Computed values

When the CH$_{3}$N(CH)CH* fragmentation step giving CH$_{3}$NCH* + CH* on an IrAl(110) slab with an Al/Ir mixed termination is calculated with RPBE//rev-vdW-DF2 (remark: not checked against measurements), the reaction energy for separately adsorbed reactants and products is 0.46 eV.
We ran DFT (r2SCAN) on the Mn-doped Σ19 (116)[1$\bar{1}$0] symmetric tilt grain boundary of bcc Mo (on Mo sites, solute coverage 1.63 atoms/nm²) and found that its shortest Mn-Mo contact is 2.46 Å, its Mn solute Bader net charge is -0.22 e and its change in grain boundary normal expansion with respect to the clean boundary is -0.12 Å.
We ran DFT (r2SCAN) on ScCuSi (space group Pnma, orthorhombic) (r²SCAN geometry, b < a < c setting) and found that its specific Sharvin conductance, (111) plane is 0.229 ×10¹⁵ S/m².
We ran HSE06 on r²SCAN geometries on an O atom (bonded to 1 Ga and 2 Zn at 1.85 to 2.07 Å) in a-InGaZnO$_{4}$ (cooling rate 3 K/ps) (pristine, quenched model 5) (remark: such values missed their lab check; a learned potential made the glass) and found that its NQCC C_Q for ¹⁷O is 4.86 MHz.
We ran r²SCAN+rVV10 on the reaction Si-CH3 + H2 → Si-H + CH4 of one molecule with one Si-CH3 bond in hydrogenated amorphous silicon carbonitride (a-SiCN:H, 39 at.% H, Si$_{36}$N$_{22}$C$_{28}$H$_{54}$ cell) (at one 1.85 Å Si–C linkage selected for a low-energy final state, target Si bonded to 2 N and 2 C, leaving C to 3 H and 1 Si, with Si–C–X angles of 108°, 110° and 114°) (remark: the glass is a bond-switching model) and found that its computed band gap at Γ of the host cell before the molecule is added is 4.08 eV, its computed HOMO–LUMO gap of the reactant-complex cell at Γ is 4.09 eV, its computed HOMO–LUMO gap of the transition-state cell at Γ is 3.89 eV and its computed Γ-point band gap of the product supercell is 4.07 eV.
When the gas-phase dissociative electron attachment e⁻ + LuI → Lu + I⁻ is calculated with B2GP-PLYP-D3(BJ)//ωB97X-D3(BJ) (remark: not checked against measurements; an atom's spin-orbit lowering may be too small), the thermodynamic threshold energy at 0 K is 1.31 eV.
We ran DFT (r2SCAN) on S substituting for Al at the coincidence interface of RuAl(110) with Ti-terminated TiN(111) (substituting on the most compressed Al site, one solute atom per 1.64 nm², matched at 13:21 surface cells, rotated by 11.3°, TiN strained by 1.7% and -1.2%) (remark: not checked against measurements; an idealized interface, with no sites tried inside the TiN) and found that its ΔE$_{seg}$ from a substitutional site in bulk RuAl (negative = attractive) is 0.28 eV.
We ran r²SCAN ΔSCF on r²SCAN+rVV10 geometries on a surface Co atom (bonded to 7 Si, and to S of the adsorbate; 0.4 Å below the adsorbate-free surface's top heavy atom) beside reacted SF4 (split into FS (on Co and Si) and 3 × F (on Si)) on (111)-oriented CoSi$_{2}$ with a bare surface ending in the atomic planes Si, Co, Si (surface coverage 0.91 nm⁻²) (remark: its lab check passed, but had no case like this; other products may be lower) and found that its ΔBE(Co 2p3/2) vs. the substrate peak is 0.15 eV, its Co 2p3/2 core-level shift excluding final-state screening, relative to the same line of the substrate is 0.26 eV and its Co 2p3/2 XPS shift due to final-state effects, measured from the substrate's own peak is -0.11 eV.